Computed values

When Ge1 O8 Si1 Zn4 in #82 (+2% uniaxial strain along [110], other dimensions held) is calculated with DFT (r2SCAN), the energy relative to the unstrained cell is 2.897 meV/atom and the uniaxial stress, positive in tension is 4.014 GPa.
We ran DFT-LDA on Ge1 Hf1 O8 Si1 Ti1 in #119 and found that its density is 6.071 g/cm³, its mean distance to the nearest neighbour is 1.735 Å, its lattice constant a is 6.413 Å, its lattice constant c is 6.053 Å and its mean distance from the Ti site to its 8 nearest neighbours is 2.110 Å.
When As1 Bi1 Pb1 Sn1 in #160 is calculated with revPBE, the calculated band gap is 0.00 eV.
When Al2Ga6Te3Se3S2 in Pm (at 4.5 GPa) is calculated with PBE+D3(BJ), the hole mass (harmonic mean over directions) is 0.249 m_e.
We ran DFT (PBEsol) on Ta3W2C5 in I4/mmm (+1.6% biaxial strain in the (001) plane) and found that its density of states within about 0.2 eV of the Fermi level is 0.396 states/eV per atom.
We ran DFT (r2SCAN) on Hf2 Y1 Zr1 in #25 (remark: without LO-TO splitting) and found that its highest zone-center phonon is 173 cm⁻¹.
When gadolinium scandate in #62 (+2% biaxial strain in the (001) plane) is calculated with MACE-MPA-0+D3(BJ) (machine-learned potential), the energy relative to the unstrained cell is 8.662 meV/atom and the mean in-plane stress, positive in tension is 5.408 GPa.
When Nb1 O6 Pb2 Sn1 in #123 is calculated with MACE-MPA-0 (machine-learned potential), the lowest optical phonon at the zone centre (negative if imaginary) is -83.26 cm⁻¹.
We ran DFT (PBE) on ThCr2Si2-type BaPd2As2 in #139 and found that its density of states within about 0.2 eV of the Fermi level is 0.461 states/eV per atom.
We ran PBE+U on GdAu9Si2 in I41/amd and found that its largest spin moment on one atom is 6.910 μB.
We ran PET-OMat-S (machine-learned potential) on Al1 Li2 P1 Te1 in #123 (remark: without LO-TO splitting) and found that its highest zone-center phonon is 440 cm⁻¹.
We ran DFT (PBE) on Mg2ZnO3 in P-3m1 (-3.6% uniaxial strain along [0001], other dimensions held) (remark: doubtful) and found that its birefringence (extraordinary less ordinary index) is -0.034.
We ran rev-vdW-DF2 on an ultrathin sheet of Nb2 Se3 Te1 (+1% biaxial strain in its plane) and found that its density of states within about 0.2 eV of the Fermi level is 0.869 states/eV per atom.
When Al1 In2 P3 in #156 is calculated with MACE-MPA-0 (machine-learned potential), the volume is 24.6 Å³ per atom.
When Ge5 N8 Zr1 in #166 is calculated with PW91+SOC, the calculated smallest direct gap is 1.012 eV.
We ran MACE-MPA-0 (machine-learned potential) on SnC7 in Pmm2 and found that its formation energy is 1.01 eV per atom.
As measured, unstrained SrRuO3 (orthorhombic) has a saturation moment per atom of 0.28 μB (low temperature). When SrRuO3 in Pm-3m (on the lattice of SrHfO3) is calculated with DFT (PBEsol), the magnetic moment is 0.49 μB per atom.
When Pb2ZrTiO6 in I4/m (+1.6% biaxial strain in the (001) plane, other dimensions held) is calculated with DFT (PBEsol), the mean distance to the nearest neighbour is 2.130 Å, the shortest distance from Zr to its first shell of neighbours is 2.093 Å and the longest distance from Zr to its first shell of neighbours is 2.113 Å.
We ran CHGNet 0.3.0 (machine-learned potential) on Mn6O in P-31m (+1% uniaxial strain along [0001]) (remark: doubtful: it relaxed to a cell whose proportions differ from the given one's by over 8%) and found that its volume is 10.3 Å³ per atom.
We ran SevenNet-l3i5 (machine-learned potential) on Cd2 F6 K1 Rb1 in #225 (remark: without LO-TO splitting) and found that its highest zone-center phonon is 476 cm⁻¹.
We ran DFT (r2SCAN) on Si3 Sn2 in #44 and found that its formation energy is 0.16 eV per atom.
We ran LAK on Cu1 Ni1 in #141 and found that its mean Fermi velocity is 2.088 10⁵ m/s.
When Hg4 S1 Se3 in #8 is calculated with DFT (PBE) (remark: doubtful: it includes the strain energy of another functional's geometry), the formation energy is -0.18 eV per atom.
When CuAsF4 in Cmmm is calculated with DFT (PBEsol), the lattice constant a is 6.731 Å, the lattice constant b is 7.101 Å, the lattice constant c is 3.333 Å, the density is 4.471 g/cm³, the mean distance to the nearest neighbour is 2.082 Å and the shortest distance from As to its first shell of neighbours is 2.017 Å.